We ran PBEsol on HSE06 geometries on substitutional C on the O site neighboring substitutional Si on the Zr site in monoclinic ZrO₂ (P2₁/c, No. 14) (charge -1, spin 1/2, on the O site with 4 Zr at a mean 2.21 Å, about C1 symmetry, nucleus: Zr with 6 O at 2.07 to 2.31 Å and 1 C at 2.57 Å, 2.57 Å from the atom with the most spin) (remark: this charge is never the stable one; the isotropic part is numerically unsure by about 3 MHz; the isotropic part lacks core polarization) and found that its a_iso(⁹¹Zr) is -10.0 MHz. We ran hybrid DFT (HSE06) on substitutional Mg on the Hf site neighboring substitutional W on the Hf site in ordered Hf₀.₅Zr₀.₅O₂ (Pc, No. 7) (polar orthorhombic phase, Hf and Zr in alternate (001) planes, charge -2, spin 1, about C1 symmetry, nucleus: Zr with 7 O at 2.03 to 2.26 Å, 3.4 Å from the atom with the most spin) (remark: hardly checked against measurements for such a metal; the isotropic part is numerically unsure by about 3 MHz; the isotropic part lacks core polarization) and found that its a_iso(⁹¹Zr) is -7.78 MHz. When substitutional Hf on the Al site neighboring substitutional Zr on the Al site in wurtzite AlN (charge 0, spin 1, about Cs symmetry, nucleus: Zr with 5 N at 2.09 to 2.79 Å, part of the defect and with the most spin) is calculated with DD-PBE0 on HSE06 geometries (remark: hardly checked against measurements for such a metal; the ground state is unsure; much of the isotropic part may be the PAW potential's error; the isotropic part is numerically unsure by about 3 MHz; the orbital term is left out, and may be large; the isotropic part lacks core polarization), the a_iso(⁹¹Zr) is 17.9 MHz. We ran hybrid DFT (HSE06) on substitutional S on the O site neighboring substitutional Zr on the Hf site in monoclinic HfO₂ (charge -1, spin 1/2, on the O site with 3 Hf at a mean 2.08 Å, about C1 symmetry, nucleus: Zr with 6 O at 2.18 to 2.28 Å and 1 S at 2.40 Å, part of the defect and with the most spin) (remark: hardly checked against measurements for such a metal; much of the isotropic part may be the PAW potential's error; the isotropic part is numerically unsure by about 3 MHz; the orbital term is left out, and may be large; the isotropic part lacks core polarization) and found that its a_iso(⁹¹Zr) is 82.7 MHz. We ran DD-PBE0 on HSE06 geometries on substitutional Zn on the In site neighboring substitutional Zr on the In site in bixbyite In₂O₃ (charge +1, spin 1/2, on the In site with 6 O at a mean 2.19 Å and the In site with 6 O at a mean 2.19 Å, about C1 symmetry, nucleus: Zr with 6 O at 2.06 to 2.19 Å, part of the defect, 6.17 Å from the atom with the most spin) (remark: the isotropic part is numerically unsure by about 3 MHz; the isotropic part lacks core polarization) and found that its a_iso(⁹¹Zr) is 0.09 MHz. We ran DD-PBE0 on HSE06 geometries on substitutional Al on the La site neighboring substitutional Zr on the La site in A-type La₂O₃ (charge 0, spin 1/2, about Cs symmetry, nucleus: Zr with 5 O at 2.05 to 2.34 Å and 1 Al at 3.12 Å, part of the defect and with the most spin) (remark: hardly checked against measurements for such a metal; this charge is never the stable one; much of the isotropic part may be the PAW potential's error; the isotropic part is numerically unsure by about 3 MHz; the orbital term is left out, and may be large; the isotropic part lacks core polarization) and found that its a_iso(⁹¹Zr) is -144 MHz. We ran DD-PBE0 on HSE06 geometries on Si on Al's site next to Zr on Al's site in alpha-Al2O3 (R-3c) (charge +1, spin 1/2, about C1 symmetry, nucleus: Zr with 6 O at 1.99 to 2.19 Å, part of the defect and with the most spin) (remark: hardly checked against measurements for such a metal; this charge is never the stable one; much of the isotropic part may be the PAW potential's error; the isotropic part is numerically unsure by about 3 MHz; the orbital term is left out, and may be large; the isotropic part lacks core polarization) and found that its a_iso(⁹¹Zr) is 164 MHz. When substitutional Al on the Si site neighboring substitutional P on the Si site in ZrSiO₄ (I4₁/amd, No. 141) (charge +1, spin 1/2, about Cs symmetry, nucleus: Zr with 8 O at 2.07 to 2.30 Å, 2.23 Å from the atom with the most spin) is calculated with r2SCAN on HSE06 geometries (remark: the isotropic part is numerically unsure by about 3 MHz; the isotropic part lacks core polarization; in a test radical the isotropic part was over 25% off the all-electron value), the a_iso(⁹¹Zr) is 7.11 MHz.